Calculated properties

Within r2SCAN+rVV10, CuI2Cl (Cm, #8) is found to have a formation energy of -0.20 eV/atom.

Gd2MgSi2 (P4/mbm, #127) was studied in DFT (r2SCAN), where its formation energy equals -0.74 eV/atom.

Within r2SCAN+rVV10, Rb2TcI6 (P2_1/c, #14) is found to have a formation energy of -0.93 eV/atom.

Within hybrid DFT (HSE06), CdInAlTe4 (I-4) is found to have a formation energy of -0.56 eV/atom.

Within DFT (r2SCAN), Li7Nb7O8S6 (P3, #143) is found to have a formation energy of -2.08 eV/atom.

Ti3Ni (Pm-3n) was studied in DFT (r2SCAN), where its formation energy equals -0.18 eV/atom.

LaNi4Zn (P-6m2) was studied in DFT (r2SCAN), where its formation energy equals -0.29 eV/atom.

Within DFT-PBE, Sc3ReC4 (Immm, #71) is found to have a formation energy of -0.43 eV/atom.

Within hybrid DFT (HSE06), Bi2CoMnO6 (R3, #146) is found to have a formation energy of -1.33 eV/atom.

CsNaCu2Se2 (P-3m1, #164) was studied in DFT (r2SCAN), where its formation energy equals -0.76 eV/atom.

KLi2NbO4 (I-42m, #121) was studied in r2SCANh, where its formation energy equals -2.50 eV/atom.

Within r2SCANh, SrTiTeO6 (P312, #149) is found to have a formation energy of -2.46 eV/atom.